compound; symmetry; system; method; remark; result
MgGeN2; P3m1; (11-20) surface, 16.0 Å film; PBEsol; -; ionization potential (IP) 4.7 eV
PbCdSSe; R3m; -; PBEsol; -; heat of formation -0.5 eV atom⁻¹
BiSbSe2I2; No. 11; atomically thin sheet, 1 ML; PBE+D3(BJ); -; "nearest-neighbor distance averaged over all atoms 2.911 Å; vertical height h between the lowest and highest atoms 7.265 Å; lattice parameter a 4.171 Å; lattice parameter b 12.12 Å"
potassium sulfhydrate; No. 11; (010) slab, 12.2 Å thin film; PBEsol; -; electron affinity 1.8 eV
BiVC2; No. 186; atomically thin sheet, 1 ML; optB86b-vdW; doubtful; ionization potential (IP) 6.0 eV
Au5CuSn6; R-3; neutral Au vacancy (site 3 of 3), 24-atom cell; r2SCAN; -; "average nearest-neighbor outward relaxation at the defect site -0.097 Å; maximum displacement of a host atom from its unrelaxed position 0.181 Å"
CoCuSn2; P-3m1; (10-10) surface, 6.9 Å film; r2SCAN; -; work function Φ 4.4 eV
SnGe; P3m1; neutral Sn vacancy (next to 4 Ge), 32-atom cell, Sn-rich; PBEsol; -; formation enthalpy 1.6 eV
ordered Sn0.75Ge0.25TeSe; -; atomically thin sheet; HSEsol; doubtful: this k-mesh is coarse for a metal; work function Φ 5.2 eV
Pd6GeSi2; No. 143; Ge_Si⁰ defect (site 2 of 2), 27-atom supercell, elemental reference states; PBE; -; formation enthalpy 0.6 eV
r-boron nitride; -; -; rVV10; -; me* 0.52 m_e
TaW2Mo2; No. 139; -; PBE; -; wavenumber of the lowest-lying optical phonon at the Brillouin zone centre (negative if imaginary) 109.2 cm⁻¹